Calculated properties

Compound & Space group & Case & Method & Remark & Result \\
\hline
wurtzite ZnO & P63mc & As on O's site, net spin 1 μB at charge 0 and 0 μB at charge -1 & HISS + one-dimensional multiphonon theory with HSE06 coupling & other routes probably dominate; such values missed their lab check badly, and real capture can be far faster & direct multiphonon capture cross-section at 300 K (electron capture at charge 0) 1.2e-17 cm² \\
zincblende AsGa & - & substitutional Pd impurity at the Ga site, spin state with total moment 2 μB for defect charge -1 and 1 μB for defect charge -2 & r2SCAN + one-dimensional multiphonon theory with HSE06 coupling & the spin is unsure; such values missed their lab check badly, and real capture can be far faster & direct multiphonon capture cross-section at 300 K (electron capture at charge -1) 9.8e-18 cm² \\
monoclinic HfO$_{2}$ & - & complex of a substitutional Ti impurity at the Hf site and a H interstitial, net spin moment: 0 μB for charge +1, 1 μB for charge 0, metastable defect configuration for charge +1 & HSE06 + one-dimensional multiphonon theory & other routes probably dominate; such values missed their lab check badly, and real capture can be far faster & direct multiphonon capture cross-section at 300 K (electron capture at charge +1) 2.3e-17 cm²; direct multiphonon capture cross-section at 150 K (electron capture at charge +1) 1.3e-17 cm²; direct multiphonon capture cross-section at 450 K (electron capture at charge +1) 6.4e-17 cm²; direct multiphonon capture coefficient at 300 K (electron capture at charge +1) 2.1e-10 cm³/s; activation energy of the capture cross-section near 300 K (electron capture at charge +1) 0.05 eV \\
hexagonal La2O3 & P-3m1 & C on O's site, net spin 2 μB at charge +2 and 1 μB at charge +1 & HSE06 + one-dimensional multiphonon theory & one charge is never the lowest (negative U); from an extrapolated curve; other routes probably dominate; such values missed their lab check badly, and real capture can be far faster & direct multiphonon capture cross-section at 300 K (electron capture at charge +2) 8.8e-18 cm²; direct multiphonon capture cross-section at 150 K (electron capture at charge +2) 1.2e-18 cm²; direct multiphonon capture cross-section at 450 K (electron capture at charge +2) 5e-17 cm²; direct multiphonon capture coefficient at 300 K (electron capture at charge +2) 1e-10 cm³/s; activation energy of the capture cross-section near 300 K (electron capture at charge +2) 0.10 eV \\